Computed values

Q: What does DFT-HSE06 give for a S–vacancy defect pair (S$_{\mathrm{C}}$–V$_{\mathrm{Si}}$) in 4H-CSi (#186) (hk pair with h on the C sublattice and k on the Si sublattice, net magnetic moment 1 μB when the charge is -1 and 0 μB when it is -2)?
A: The offset ΔQ of the potential energy curve minima for charge states -1 and -2 is 0.80 amu^½ Å and the largest atomic displacement between the -1 and -2 charge states is 0.07 Å.

Task: estimate the DFT-HSE06 result for As on the O site in α-Al$_{2}$O$_{3}$ (#167) (total magnetization (μB): 0 for q = +3, 1 for q = +2, metastable minimum for q = +3) (remark: it has rearranged away from the named sites; one charge is never the lowest (negative U)).
Answer: offset ΔQ of the potential energy curve minima for charge states +3 and +2 3.65 amu^½ Å and largest atomic displacement between the +3 and +2 charge states 0.34 Å

Q: What does HISS give for a Fe interstitial in monoclinic HfO$_{2}$ (total magnetic moment 3 μB for q = +1 and 2 μB for q = 0)?
A: The offset ΔQ of the potential energy curve minima for charge states +1 and 0 is 8.59 amu^½ Å and the largest atomic displacement between the +1 and 0 charge states is 1.05 Å.

Task: estimate the DFT-r2SCAN result for a Ga–Ni defect pair (Ga$_{\mathrm{Si}}$–Ni$_{\mathrm{i}}$) in diamond cubic Si (#227) (total magnetic moment 1 μB for q = 0 and 0 μB for q = -1).
Answer: offset ΔQ of the potential energy curve minima for charge states 0 and -1 1.88 amu^½ Å and largest atomic displacement between the 0 and -1 charge states 0.22 Å

Task: estimate the DFT-HSE06 result for a Ge–H defect pair (Ge$_{\mathrm{C}}$–H$_{\mathrm{i}}$) in cubic C (#227) (total magnetization (μB): 1 for q = 0, 0 for q = -1, metastable minimum for q = 0) (remark: the pair isn't bound at some charges).
Answer: offset ΔQ of the potential energy curve minima for charge states 0 and -1 0.45 amu^½ Å and largest atomic displacement between the 0 and -1 charge states 0.05 Å

Q: What does DFT-HSE06 give for a Ta interstitial in zincblende AsGa (#216) (total magnetic moment 3 μB for q = +2 and 2 μB for q = +1)?
A: The offset ΔQ of the potential energy curve minima for charge states +2 and +1 is 2.65 amu^½ Å and the largest atomic displacement between the +2 and +1 charge states is 0.10 Å.

Task: estimate the DFT-HSE06 result for Te on the O site in wurtzite OZn (#186) (total magnetization (μB): 0 for q = +4, 1 for q = +3, metastable minimum for q = +3) (remark: the same atoms are lower as another defect; one charge is never the lowest (negative U); an unsure charge correction).
Answer: offset ΔQ of the potential energy curve minima for charge states +4 and +3 8.95 amu^½ Å and largest atomic displacement between the +4 and +3 charge states 0.79 Å

Q: What does HISS give for O on Sb's site in zinc-blende GaSb (F-43m) (net spin 0 μB at charge +1 and 1 μB at charge 0) (remark: one charge is never the lowest (negative U))?
A: The offset ΔQ of the potential energy curve minima for charge states +1 and 0 is 5.38 amu^½ Å and the largest atomic displacement between the +1 and 0 charge states is 0.58 Å.

Task: estimate the HISS result for a vacancy–H defect pair (V$_{\mathrm{In}}$–H$_{\mathrm{i}}$) in monoclinic GaInO$_{4}$Zn (#10) (cation-ordered model, 6-fold O-coordinated In site, mean neighbour distance 2.19 Å, spin moment 2 μB at charge +2 and 1 μB at charge +1) (remark: the same atoms are lower as another defect).
Answer: offset ΔQ of the potential energy curve minima for charge states +2 and +1 8.67 amu^½ Å and largest atomic displacement between the +2 and +1 charge states 1.41 Å

Q: What does HISS give for Mn on the Ti site in anatase O$_{2}$Ti (total magnetic moment 4 μB for q = -1 and 5 μB for q = -2)?
A: The offset ΔQ of the potential energy curve minima for charge states -1 and -2 is 2.41 amu^½ Å and the largest atomic displacement between the -1 and -2 charge states is 0.31 Å.

Q: What does DFT-HSE06 give for Cu on In's site in zinc-blende InP (F-43m) (net spin 1 μB at charge -1 and 0 μB at charge -2)?
A: The offset ΔQ of the potential energy curve minima for charge states -1 and -2 is 2.22 amu^½ Å and the largest atomic displacement between the -1 and -2 charge states is 0.07 Å.

Task: estimate the DFT-r2SCAN result for P on Si's site next to interstitial O in alpha-quartz SiO2 (P3221) (net spin 1 μB at charge 0 and 0 μB at charge -1, in a metastable form at charge -1).
Answer: offset ΔQ of the potential energy curve minima for charge states 0 and -1 3.15 amu^½ Å and largest atomic displacement between the 0 and -1 charge states 0.43 Å

Task: estimate the DFT-HSE06 result for Cl on the O site in baddeleyite (O$_{2}$Zr) (O site with 3 Zr ligands, mean bond length 2.09 Å, net spin moment 1 μB when the charge is 0 and 0 μB when it is -1).
Answer: offset ΔQ of the potential energy curve minima for charge states 0 and -1 1.36 amu^½ Å and largest atomic displacement between the 0 and -1 charge states 0.13 Å

Q: What does DFT-HSE06 give for an Al–Be defect pair (Al$_{\mathrm{Ga}}$–Be$_{\mathrm{Ga}}$) in wurtzite GaN (#186) (total magnetic moment 1 μB for q = 0 and 0 μB for q = -1)?
A: The offset ΔQ of the potential energy curve minima for charge states 0 and -1 is 2.71 amu^½ Å and the largest atomic displacement between the 0 and -1 charge states is 0.46 Å.

Task: estimate the DD-r2SCAN result for C on O's site in HfZrO4 (Pc) (on the O site with 2 Hf + 2 Zr neighbours at a mean 2.19 Å, net spin 0 μB at charge +4 and 1 μB at charge +3, in a metastable form at charge +4) (remark: it has rearranged away from the named sites).
Answer: offset ΔQ of the potential energy curve minima for charge states +4 and +3 3.05 amu^½ Å and largest atomic displacement between the +4 and +3 charge states 0.20 Å

Q: What does DD-r2SCAN give for Ag on the Al site in wurtzite AlN (#186) (total magnetic moment 2 μB for q = 0 and 1 μB for q = -1)?
A: The offset ΔQ of the potential energy curve minima for charge states 0 and -1 is 1.02 amu^½ Å and the largest atomic displacement between the 0 and -1 charge states is 0.06 Å.